A two-dimensional crystal of ReS4W (+2% uniaxial strain in its plane, at right angles to a shortest lattice vector) was studied in DFT (PBE), where its density of states within about 0.2 eV of the Fermi level equals 0.434 states/eV per atom.